* gas-phase dissociation Hf(NH2)3(NMe2) → Hf(NH2)2(NMe2) + NH2: CCSD(T)//ωB97X-D3(BJ) (remark: not checked against measurements) energy required to break the bond at T = 0 K 4.54 eV
* unimolecular gas-phase decomposition of Cr(CO)5(PH3) to Cr(CO)5 + PH3: ωB97M-V//ωB97X-D3(BJ) (remark: not checked against measurements) energy required to break the bond at T = 0 K 1.39 eV
* gas-phase dissociation VO(OEt)3 → V(OEt)3 + O: ωB97M-V//ωB97X-D3(BJ) (remark: not checked against measurements) energy required to break the bond at T = 0 K 5.81 eV
* the gas-phase dissociation W(CO)4(py) → W(CO)3(py) + CO, py: pyridine: B2GP-PLYP-D3(BJ)//ωB97X-D3(BJ) (remark: not checked against measurements) energy required to break the bond at T = 0 K 1.91 eV
* gas-phase dissociation GaMe2(NMe3) → GaMe2 + NMe3: CCSD(T)//ωB97X-D3(BJ) (remark: not checked against measurements) energy required to break the bond at T = 0 K 0.86 eV
* gas-phase dissociation CrCpF → CrF + Cp: ωB97M-V//ωB97X-D3(BJ) (remark: not checked against measurements) energy required to break the bond at T = 0 K 3.21 eV
* the gas-phase dissociation Mo(CO)5(py) → Mo(CO)5 + pyridine, py: pyridine: B2GP-PLYP-D3(BJ)//ωB97X-D3(BJ) (remark: not checked against measurements) energy required to break the bond at T = 0 K 1.59 eV
* the gas-phase dissociation BMe2(SiMe3) → BMe(SiMe3) + CH3: ωB97M-V//ωB97X-D3(BJ) (remark: not checked against measurements) energy required to break the bond at T = 0 K 4.30 eV
* the gas-phase dissociation 1,2,4,5-C6H2F4 → C6HF4 (SMILES Fc1[c]c(F)c(F)cc1F) + H, parent molecule: 1,2,4,5-tetrafluorobenzene: CCSD(T)//ωB97X-D3(BJ) (remark: not checked against measurements) energy required to break the bond at T = 0 K 5.05 eV
* the gas-phase dissociation CrO2(OEt)2 → CrO(OEt)2 + O: ωB97M-V//ωB97X-D3(BJ) (remark: not checked against measurements; the double hybrid and the other functionals disagree) energy required to break the bond at T = 0 K 4.04 eV
* gas-phase dissociation Cr(CO)4(PMe3) → Cr(CO)3(PMe3) + CO: B2GP-PLYP-D3(BJ)//ωB97X-D3(BJ) (remark: not checked against measurements) energy required to break the bond at T = 0 K 1.94 eV
* the gas-phase dissociation RuCpEt → RuEt + Cp: CCSD(T)//ωB97X-D3(BJ) (remark: not checked against measurements; some of this molecule's thresholds have a large triples correction; a species has a lower, rearranged form) energy required to break the bond at T = 0 K 4.60 eV